{"formula": "Cd3Sr4Si5(10-13) surface", "sg": "P-6m2, hexagonal", "xc": "r2SCAN", "surface energy [J/m2]": 0.8}
{"formula": "Cd2P2O7(010) surface", "sg": "P-1, triclinic", "xc": "r²SCAN+rVV10", "surface energy [J/m2]": 0.8}
{"formula": "CoCsP(001) surface", "sg": "P4/nmm, tetragonal", "xc": "r²SCAN+rVV10", "surface energy [J/m2]": 0.1}
{"formula": "BaCdBi2", "sg": "I4/mmm", "case": "(118) surface", "xc": "r²SCAN+rVV10", "surface energy [J/m2]": 0.6}
{"formula": "Ga3Ca2Ge(01-13) surface", "sg": "P3m1, trigonal", "xc": "r2SCAN", "surface energy [J/m2]": 0.9}
{"formula": "Mo2FeAgO8(010) surface", "sg": "P2/c, monoclinic", "xc": "r²SCAN+U", "surface energy [J/m2]": 0.4}
{"formula": "Cd4ZnTe5", "sg": "R3m", "case": "(11-26) surface", "xc": "r²SCAN+rVV10", "surface energy [J/m2]": 0.5}
{"formula": "AlRb2H2F3(110) surface", "sg": "Cmmm, orthorhombic", "xc": "r2SCAN", "surface energy [J/m2]": 0.3}